{"formula": "YNiO3", "sg": "Pnma, orthorhombic", "xc": "PBE", "V/N [Å³/atom]": 10.8}